With r²SCAN, we obtain for Gd5Te7 (P-1) an enthalpy of formation of -1.6 eV per atom.